DFT results

- (111) face of TiN with NH filling all positions of the missing next nitrogen layer, Zr atom (bonded to 4 Cl, and to 3 N of the surface) of intact adsorbed ZrCl4, adsorbate coverage of 1.08 per nm²: RPBE ΔSCF on r2SCAN+rVV10 geometries (remark: not checked against measurements; an idealized termination; less sure for a transition metal in a compound) shift in Zr 3d5/2 core ionisation energy (binding energy plus adsorbate-free surface work function) relative to zirconium attached to 4 Cl in ZrCl4 gas -5.36 eV
- hydroxylated m-ZrO2(-111) at a bridging OH coverage of 4.5 nm⁻², surface Zr atom (bonded to 6 O and H; 1.3 Å below the adsorbate-free surface's top heavy atom) beside intact adsorbed SiH2I2, adsorbate coverage of 0.75 per nm²: PBEsol ΔSCF on r2SCAN+rVV10 geometries (remark: its lab check passed, but had no case like this; at best metastable, as a reacted form is lower; a bond of the surface opens; less sure for a transition metal in a compound) Zr 3d5/2 core-level shift with respect to the substrate line 0.13 eV